Relaxed structures from a DFT study of Cd on Al's site at the Al core of the 90° Shockley partial in AlSb (F-43m)

They can include metastable forms and reference structures, such as a clean host or a free molecule. Learned potentials proposed many of the starting structures, and made any amorphous part.

The defect in the dipole's cell (Al287CdSb288, charge +2, net moment 1 μB), relaxed in r2SCAN:
576
Lattice="21.3824 -21.4636 0.0156 23.9224 21.4636 -0.0279 0 0 17.4789" pbc="T T T"
Sb 22.254 -18.34 0.024
Al 24.746 -17.428 0.031
Sb 17.073 -14.753 0.017
Sb 24.635 -14.754 0.018
Al 19.601 -13.859 0.018
Al 27.115 -13.806 0.012
Sb 11.958 -11.187 0.027
Sb 19.566 -11.179 0.01
Sb 27.089 -11.144 0.003
Al 22.09 -10.283 0.007
Sb 22.126 -7.603 0
Al 9.395 -6.667 0.023
Al 32.133 -6.737 0.018
Sb 32.196 -4.063 0.017
Sb 9.327 -3.971 0.029
Al 4.189 -3.123 0.026
Al 1.252 0.455 0.039
Cd 15.285 0.636 0.012
Sb 8.306 3.139 0.006
Sb 38.59 3.084 0.017
Al 25.551 4.042 -0.01
Al 41.116 4.032 -0.002
Sb 33.322 6.647 0.036
Sb 18.185 6.728 -0.007
Sb 25.681 6.717 -0.004
Al 20.69 7.614 -0.009
Al 28.22 7.604 0.005
Al 35.869 7.567 0.005
Sb 13.215 10.28 -0.016
Sb 20.724 10.281 0.001
Sb 28.269 10.287 0.002
Al 15.724 11.136 0.024
Al 23.23 11.186 -0.006
Al 30.804 11.179 0.019
Sb 23.196 13.862 -0.007
Sb 30.791 13.871 0.004
Al 18.193 14.678 -0.011
Al 25.707 14.759 -0.006
Sb 25.598 17.436 -0.012
Al 20.559 18.314 -0.015
Sb 3.813 -0.454 0.119
Al 8.805 0.482 0.113
Al 33.297 3.945 0.089
Sb 15.698 13.791 0.071
Al 34.72 -3.273 0.213
Sb 35.255 -0.664 0.737
Sb 37.901 -0.665 1.935
Al 12.146 0.742 1.886
Al 13.258 -6.649 2.135
Sb 13.325 -3.943 2.06
Sb 31.338 -0.494 2.121
Sb 23.898 -0.448 2.149
Al 26.461 0.47 2.096
Sb 11.874 3.333 2.128
Al 9.459 7.669 2.129
Sb 18.494 -18.326 2.201
Al 21.007 -17.424 2.209
Sb 20.876 -14.753 2.2
Sb 28.362 -14.709 2.18
Al 15.755 -13.901 2.201
Al 23.385 -13.854 2.2
Sb 15.751 -11.199 2.193
Sb 23.344 -11.18 2.189
Sb 30.824 -11.15 2.168
Al 10.691 -10.257 2.216
Al 18.293 -10.297 2.196
Al 25.849 -10.27 2.19
Al 33.344 -10.335 2.179
Sb 33.338 -7.692 2.183
Sb 18.337 -7.608 2.195
Sb 25.88 -7.598 2.181
Sb 10.705 -7.543 2.208
Al 20.878 -6.713 2.187
Al 28.39 -6.71 2.177
Sb 5.515 -3.992 2.215
Sb 21.009 -4.031 2.184
Sb 28.49 -4.035 2.171
Al 38.267 -3.306 2.191
Al 31.002 -3.168 2.196
Al 15.956 -3.14 2.17
Al 23.552 -3.115 2.173
Al 8.042 -3.046 2.246
Al 18.908 0.431 2.162
Al 42.814 0.474 2.163
Sb 4.612 3.118 2.196
Sb 19.243 3.102 2.157
Sb 26.822 3.132 2.162
Al 37.183 3.888 2.198
Al 21.768 4.019 2.165
Al 29.404 4.001 2.175
Al 7.057 4.098 2.164
Al 14.387 4.187 2.179
Sb 37.132 6.606 2.183
Sb 21.91 6.695 2.175
Sb 29.496 6.688 2.182
Sb 14.428 6.822 2.194
Al 16.957 7.613 2.181
Al 24.428 7.612 2.179
Al 32.054 7.555 2.231
Sb 16.972 10.267 2.203
Sb 24.481 10.291 2.181
Sb 32.086 10.263 2.203
Al 19.472 11.162 2.185
Al 27.004 11.193 2.185
Sb 19.436 13.83 2.188
Sb 26.989 13.877 2.182
Al 21.929 14.741 2.179
Al 29.515 14.784 2.189
Sb 21.814 17.414 2.17
Al 24.303 18.328 2.17
Sb 23.96 21 2.188
Al 35.836 -6.85 2.298
Sb 16.381 -0.512 2.262
Al 5.142 0.471 2.265
Sb 34.532 3.038 2.323
Sb 35.8 -4.201 2.426
Sb 7.773 -0.361 2.425
Al 33.788 0.459 2.655
Sb 12.762 -0.474 4.149
Al 30.089 0.467 4.25
Al 38.916 0.454 4.238
Al 12.122 -3.098 4.293
Sb 41.505 -0.463 4.283
Sb 27.582 -0.449 4.319
Sb 15.545 3.136 4.325
Sb 23.011 3.122 4.347
Al 18.058 4.023 4.347
Al 25.558 4.034 4.345
Al 41.11 4.023 4.349
Sb 10.7 6.848 4.32
Al 20.559 18.334 4.348
Sb 22.265 -18.34 4.392
Al 24.758 -17.429 4.399
Sb 17.069 -14.764 4.381
Sb 24.631 -14.761 4.385
Al 19.599 -13.87 4.381
Al 27.122 -13.852 4.381
Sb 11.958 -11.2 4.393
Sb 19.569 -11.191 4.374
Sb 27.075 -11.189 4.371
Al 14.488 -10.26 4.371
Al 22.092 -10.292 4.373
Al 29.574 -10.306 4.359
Sb 29.573 -7.657 4.362
Sb 14.513 -7.551 4.35
Sb 22.132 -7.615 4.364
Al 32.094 -6.88 4.369
Al 17.079 -6.701 4.384
Al 24.649 -6.702 4.363
Al 9.447 -6.583 4.399
Sb 32.091 -4.247 4.357
Sb 39.493 -4.1 4.404
Sb 17.179 -4.015 4.389
Sb 24.775 -4.027 4.353
Sb 9.461 -3.847 4.409
Al 4.166 -3.131 4.389
Al 19.757 -3.123 4.364
Al 27.296 -3.12 4.352
Sb 3.837 -0.455 4.403
Sb 20.09 -0.453 4.382
Al 1.291 0.462 4.371
Al 15.264 0.469 4.415
Al 22.667 0.456 4.351
Sb 30.656 3.097 4.387
Sb 38.566 3.111 4.363
Sb 8.212 3.269 4.391
Al 10.666 4.214 4.362
Sb 33.317 6.635 4.443
Sb 18.163 6.692 4.365
Sb 25.69 6.714 4.357
Al 20.674 7.589 4.359
Al 28.23 7.61 4.362
Al 35.869 7.551 4.377
Al 13.203 7.689 4.372
Sb 13.204 10.327 4.373
Sb 20.714 10.259 4.364
Sb 28.285 10.3 4.365
Al 15.731 11.122 4.397
Al 23.219 11.174 4.366
Al 30.823 11.208 4.378
Sb 15.718 13.767 4.443
Sb 23.187 13.85 4.364
Sb 30.834 13.915 4.37
Al 18.193 14.696 4.383
Al 25.697 14.749 4.363
Sb 25.581 17.425 4.356
Al 33.285 3.93 4.509
Al 34.513 -3.298 4.602
Al 8.806 0.688 4.739
Sb 34.008 -0.678 5.14
Al 11.138 0.713 5.87
Sb 31.349 -0.663 6.301
Sb 18.357 -7.615 6.55
Sb 25.863 -7.62 6.55
Al 20.892 -6.714 6.547
Al 28.372 -6.747 6.548
Sb 28.443 -4.085 6.544
Sb 21.024 -4.035 6.533
Al 30.956 -3.292 6.529
Al 23.565 -3.119 6.539
Sb 23.902 -0.452 6.528
Sb 37.91 -0.51 6.475
Al 26.435 0.485 6.52
Al 42.794 0.458 6.471
Sb 19.254 3.108 6.537
Sb 26.801 3.145 6.539
Sb 11.899 3.213 6.465
Al 21.785 4.018 6.535
Al 29.368 4.032 6.544
Al 14.383 4.094 6.499
Sb 14.43 6.747 6.529
Sb 21.911 6.695 6.543
Al 24.432 7.602 6.543
Al 9.459 7.67 6.523
Sb 24.477 10.28 6.548
Sb 26.973 13.855 6.548
Al 21.931 14.748 6.547
Sb 21.817 17.426 6.536
Al 24.309 18.337 6.541
Sb 23.98 21.014 6.52
Sb 18.469 -18.34 6.565
Al 20.989 -17.44 6.573
Sb 20.864 -14.767 6.569
Sb 28.354 -14.699 6.588
Al 15.799 -13.857 6.567
Al 23.375 -13.868 6.57
Sb 15.773 -11.17 6.552
Sb 23.334 -11.194 6.56
Sb 30.823 -11.144 6.551
Al 10.693 -10.26 6.578
Al 18.313 -10.294 6.56
Al 25.838 -10.287 6.554
Al 33.335 -10.303 6.576
Sb 33.333 -7.658 6.582
Sb 10.708 -7.545 6.578
Al 35.844 -6.84 6.636
Al 13.26 -6.644 6.554
Sb 5.473 -4.034 6.569
Sb 13.318 -3.932 6.552
Al 38.23 -3.19 6.566
Al 7.985 -3.084 6.582
Al 15.928 -3.085 6.584
Al 4.925 0.461 6.649
Al 18.843 0.451 6.582
Sb 4.594 3.129 6.583
Al 37.28 4.01 6.584
Al 7.047 4.109 6.601
Sb 29.483 6.712 6.555
Sb 37.192 6.693 6.56
Al 16.944 7.597 6.551
Al 32.037 7.587 6.598
Sb 16.968 10.254 6.579
Sb 32.081 10.285 6.571
Al 19.473 11.141 6.551
Al 27.001 11.174 6.55
Sb 19.448 13.805 6.552
Al 29.496 14.751 6.551
Sb 35.812 -4.189 6.715
Sb 7.43 -0.453 6.721
Sb 16.223 -0.402 6.722
Sb 34.738 3.085 6.7
Al 35.477 0.502 7.021
Sb 11.247 -0.432 8.36
Al 11.829 -3.071 8.649
Sb 27.756 -0.447 8.638
Al 39.167 0.445 8.607
Al 30.351 0.463 8.602
Sb 19.571 -11.192 8.746
Sb 27.086 -11.143 8.745
Al 14.499 -10.286 8.742
Al 22.093 -10.289 8.745
Al 29.59 -10.254 8.732
Sb 14.544 -7.591 8.717
Sb 22.133 -7.609 8.736
Sb 29.618 -7.592 8.738
Al 17.099 -6.721 8.732
Al 24.653 -6.701 8.735
Sb 39.487 -4.126 8.724
Sb 17.23 -4.04 8.718
Sb 24.784 -4.021 8.725
Al 19.796 -3.141 8.723
Al 27.308 -3.107 8.724
Sb 20.156 -0.476 8.7
Sb 41.677 -0.469 8.696
Al 22.687 0.462 8.701
Sb 8.303 3.145 8.75
Sb 23.017 3.126 8.722
Sb 30.687 3.118 8.703
Sb 15.579 3.285 8.725
Al 25.558 4.042 8.727
Al 41.116 4.029 8.738
Al 10.733 4.148 8.656
Al 18.111 4.074 8.724
Sb 18.185 6.73 8.736
Sb 25.682 6.716 8.734
Sb 10.708 6.793 8.691
Al 13.215 7.633 8.715
Al 20.695 7.612 8.731
Al 28.221 7.602 8.743
Al 35.869 7.565 8.745
Sb 13.214 10.278 8.723
Sb 20.723 10.279 8.74
Sb 28.266 10.284 8.742
Al 23.229 11.185 8.734
Sb 23.193 13.861 8.733
Sb 30.78 13.863 8.744
Al 18.192 14.678 8.729
Al 25.704 14.757 8.734
Sb 25.592 17.433 8.728
Al 20.56 18.314 8.725
Sb 22.246 -18.343 8.765
Al 24.737 -17.428 8.775
Sb 17.073 -14.757 8.757
Sb 24.629 -14.754 8.759
Al 19.604 -13.869 8.757
Al 27.109 -13.805 8.757
Sb 11.958 -11.189 8.767
Al 9.383 -6.679 8.765
Al 32.13 -6.731 8.756
Sb 32.195 -4.057 8.756
Sb 9.296 -3.988 8.772
Al 4.181 -3.125 8.768
Al 1.244 0.453 8.781
Sb 38.59 3.083 8.756
Al 33.298 3.945 8.827
Sb 33.322 6.647 8.776
Al 15.722 11.134 8.764
Al 30.801 11.173 8.758
Sb 15.698 13.791 8.811
Sb 3.801 -0.458 8.862
Al 8.705 0.477 8.867
Al 15.124 0.685 8.938
Al 34.72 -3.271 8.952
Sb 35.256 -0.663 9.477
Al 12.645 0.71 10.316
Sb 37.902 -0.664 10.674
Sb 13.325 -3.925 10.781
Al 26.479 0.471 10.828
Sb 11.924 3.231 10.833
Sb 18.492 -18.328 10.943
Sb 20.875 -14.755 10.943
Sb 28.358 -14.711 10.922
Al 15.755 -13.904 10.941
Al 23.383 -13.855 10.943
Sb 15.752 -11.203 10.933
Sb 23.344 -11.181 10.931
Sb 30.822 -11.149 10.907
Al 18.297 -10.312 10.929
Al 25.848 -10.269 10.933
Al 33.339 -10.326 10.911
Sb 33.335 -7.685 10.919
Sb 18.348 -7.628 10.919
Sb 25.88 -7.597 10.923
Sb 10.709 -7.537 10.946
Al 20.884 -6.721 10.92
Al 28.389 -6.706 10.919
Al 13.263 -6.636 10.869
Sb 21.023 -4.039 10.914
Sb 28.49 -4.031 10.913
Al 38.267 -3.305 10.93
Al 31.002 -3.166 10.936
Al 15.959 -3.117 10.876
Al 23.563 -3.117 10.906
Sb 16.478 -0.47 10.905
Sb 23.924 -0.45 10.87
Sb 31.335 -0.492 10.862
Al 19.007 0.458 10.89
Al 42.815 0.473 10.907
Sb 4.605 3.116 10.938
Sb 19.279 3.123 10.909
Sb 26.826 3.134 10.901
Al 37.183 3.887 10.937
Al 21.8 4.032 10.91
Al 29.408 4.003 10.915
Al 7.052 4.094 10.904
Al 14.383 4.185 10.912
Sb 37.132 6.605 10.923
Sb 21.92 6.704 10.916
Sb 29.499 6.69 10.922
Sb 14.447 6.819 10.92
Al 16.967 7.621 10.926
Al 24.436 7.617 10.919
Al 9.456 7.668 10.865
Sb 16.977 10.273 10.943
Sb 24.483 10.294 10.921
Sb 32.089 10.265 10.943
Al 19.476 11.166 10.926
Al 27.006 11.193 10.925
Sb 19.438 13.832 10.928
Sb 26.987 13.876 10.922
Al 21.931 14.743 10.92
Al 29.512 14.781 10.931
Sb 21.814 17.416 10.911
Al 24.303 18.328 10.913
Sb 23.962 21.001 10.936
Al 21.005 -17.426 10.952
Al 10.693 -10.252 10.955
Al 35.835 -6.848 11.037
Sb 5.507 -3.998 10.957
Al 8.031 -3.05 10.995
Al 5.122 0.466 11.016
Al 32.056 7.557 10.97
Sb 34.531 3.038 11.064
Sb 35.799 -4.199 11.166
Sb 7.736 -0.372 11.189
Al 33.786 0.459 11.395
Sb 12.812 -0.432 12.762
Al 12.155 -3.042 13.02
Sb 41.505 -0.462 13.025
Al 30.087 0.468 12.992
Al 38.915 0.455 12.978
Al 10.698 4.181 13.036
Sb 10.71 6.824 13.036
Sb 22.265 -18.339 13.136
Al 24.759 -17.43 13.141
Sb 17.069 -14.764 13.122
Sb 24.631 -14.761 13.127
Al 19.599 -13.869 13.124
Al 27.122 -13.852 13.122
Sb 11.959 -11.198 13.132
Sb 19.568 -11.19 13.116
Sb 27.075 -11.189 13.113
Al 14.488 -10.256 13.109
Al 22.091 -10.291 13.114
Al 29.573 -10.305 13.098
Sb 29.572 -7.655 13.103
Sb 22.131 -7.613 13.106
Sb 14.514 -7.545 13.083
Al 32.093 -6.879 13.109
Al 17.086 -6.714 13.092
Al 24.648 -6.7 13.105
Al 9.456 -6.568 13.136
Sb 32.089 -4.246 13.097
Sb 39.493 -4.098 13.144
Sb 17.197 -4.035 13.076
Sb 24.774 -4.024 13.095
Sb 9.487 -3.83 13.141
Al 4.168 -3.131 13.134
Al 19.774 -3.13 13.09
Al 27.295 -3.117 13.094
Sb 20.167 -0.465 13.098
Sb 27.578 -0.446 13.062
Al 15.312 0.449 13.079
Al 1.293 0.462 13.122
Al 22.719 0.458 13.076
Sb 15.556 3.131 13.054
Sb 23.024 3.126 13.094
Sb 30.656 3.098 13.128
Sb 38.565 3.111 13.104
Sb 8.232 3.26 13.118
Al 18.062 4.024 13.094
Al 25.567 4.038 13.088
Al 41.109 4.023 13.091
Sb 18.17 6.694 13.107
Sb 25.695 6.718 13.098
Al 20.679 7.592 13.101
Al 28.234 7.614 13.102
Al 35.869 7.553 13.116
Al 13.2 7.7 13.083
Sb 13.202 10.337 13.099
Sb 20.717 10.262 13.105
Sb 28.29 10.305 13.105
Al 15.732 11.125 13.134
Al 23.221 11.176 13.107
Al 30.827 11.215 13.118
Sb 23.189 13.851 13.104
Sb 30.842 13.923 13.109
Al 18.193 14.698 13.122
Al 25.698 14.751 13.105
Sb 25.583 17.426 13.099
Al 20.559 18.335 13.089
Sb 3.839 -0.455 13.164
Al 33.285 3.932 13.25
Sb 33.317 6.637 13.183
Sb 15.718 13.77 13.181
Al 34.512 -3.298 13.343
Al 8.832 0.678 13.47
Sb 34.005 -0.678 13.882
Al 11.213 0.758 14.517
Sb 31.346 -0.663 15.043
Sb 37.908 -0.51 15.214
Al 42.792 0.46 15.214
Sb 11.908 3.25 15.183
Al 14.386 4.14 15.203
Sb 14.427 6.786 15.241
Al 9.47 7.659 15.241
Sb 18.469 -18.338 15.306
Al 20.989 -17.437 15.316
Sb 20.864 -14.763 15.312
Sb 28.364 -14.704 15.323
Al 15.799 -13.853 15.307
Al 23.375 -13.866 15.311
Sb 15.772 -11.165 15.291
Sb 23.333 -11.191 15.302
Sb 30.828 -11.153 15.283
Al 10.696 -10.254 15.317
Al 18.31 -10.283 15.298
Al 25.838 -10.285 15.294
Al 33.338 -10.307 15.311
Sb 33.334 -7.661 15.32
Sb 18.349 -7.602 15.285
Sb 25.861 -7.617 15.292
Sb 10.714 -7.538 15.314
Al 20.887 -6.709 15.287
Al 28.371 -6.747 15.29
Al 13.264 -6.628 15.288
Sb 28.44 -4.084 15.287
Sb 5.489 -4.028 15.309
Sb 21.019 -4.031 15.276
Sb 13.336 -3.913 15.279
Al 30.955 -3.293 15.271
Al 38.229 -3.19 15.305
Al 8.008 -3.082 15.315
Al 15.969 -3.131 15.277
Al 23.561 -3.115 15.28
Sb 16.384 -0.505 15.256
Sb 23.899 -0.449 15.282
Al 18.916 0.432 15.278
Al 26.432 0.486 15.267
Sb 4.609 3.128 15.319
Sb 19.248 3.102 15.284
Sb 26.802 3.146 15.285
Al 21.776 4.017 15.279
Al 29.369 4.034 15.287
Al 37.279 4.011 15.324
Al 7.063 4.103 15.325
Sb 21.913 6.694 15.285
Sb 29.485 6.714 15.297
Sb 37.192 6.695 15.3
Al 16.948 7.606 15.289
Al 24.434 7.603 15.283
Al 32.038 7.59 15.339
Sb 16.971 10.262 15.317
Sb 24.48 10.282 15.289
Sb 32.083 10.289 15.311
Al 19.476 11.146 15.29
Al 27.004 11.178 15.29
Sb 19.449 13.809 15.292
Sb 26.979 13.859 15.287
Al 21.932 14.75 15.287
Al 29.503 14.757 15.29
Sb 21.818 17.427 15.276
Al 24.309 18.338 15.282
Sb 23.977 21.014 15.265
Al 35.844 -6.84 15.375
Al 4.963 0.462 15.397
Sb 34.738 3.086 15.44
Sb 35.812 -4.19 15.454
Sb 7.482 -0.446 15.475
Al 35.476 0.503 15.761
Sb 11.452 -0.378 17.088
Al 39.163 0.445 17.346
Al 30.345 0.462 17.345
Al 11.868 -3.06 17.403
Sb 41.672 -0.469 17.434
Sb 27.748 -0.446 17.387
Sb 30.687 3.117 17.444
Sb 15.514 3.361 17.442
Al 10.714 4.169 17.365
Sb 10.711 6.808 17.426
Al 13.222 7.636 17.449
Al 14.498 -10.28 17.48
Al 29.596 -10.262 17.467
Sb 14.541 -7.584 17.454
Sb 29.621 -7.598 17.475
Al 17.097 -6.711 17.477
Al 24.648 -6.697 17.477
Sb 39.486 -4.126 17.463
Sb 17.223 -4.032 17.467
Sb 24.777 -4.017 17.47
Al 19.787 -3.136 17.467
Al 27.303 -3.107 17.466
Sb 20.133 -0.471 17.463
Al 22.666 0.46 17.456
Sb 23.009 3.124 17.465
Al 18.058 4.07 17.459
